Calculated properties

Q: What does HSE12s give for the (110) face of Mg4In5Ga (P4/mmm) (9.1-Å-thick slab)?
A: The density of states within about 0.2 eV of the Fermi energy is 0.393 states/eV per atom.

Q: What does r²SCAN give for the (101) face of EuRu2As2 (I4/mmm) (7.7-Å-thick slab)?
A: The density of states within about 0.2 eV of the Fermi energy is 1.024 states/eV per atom, the near-E_F spin polarization is 41.04 % and the max. atomic spin moment m_s is 6.483 Bohr magnetons.

Q: What does HSE give for Th2Ge (I4/mcm)?
A: The density of states within about 0.2 eV of the Fermi energy is 0.490 states/eV per atom.

Task: estimate the r²SCAN result for the (100) face of MnPdP (P4/nmm) (5.4-Å-thick slab).
Answer: density of states within about 0.2 eV of the Fermi energy 0.492 states/eV per atom, near-E_F spin polarization 10.17 % and max. atomic spin moment m_s 3.914 Bohr magnetons